First-principles data

H-terminated Si(110) with every top Si atom bearing one H, relative to amorphous SiO2 carrying 4.1 OH per nm², initial uptake of tricarbonyl(trimethylenemethane)ruthenium with no inhibitor, precursor at 10 Pa by transition-state theory on ωB97M-V//r2SCAN+rVV10 (no better than guessing on published processes) (remark: r2SCAN+rVV10 missed its lab check on sticking probabilities; first steps on ideal surfaces, not a film's selectivity; one patch of a glass that a learned potential made; the reference surface relaxed to a lower form; the slab has a lower form; this approach missed its lab check on selectivity) => log10 of the uptake rate on Si(110):H relative to that on SiO2, 150 °C -12.4, log10 of the uptake rate on Si(110):H relative to that on SiO2, 250 °C -8.7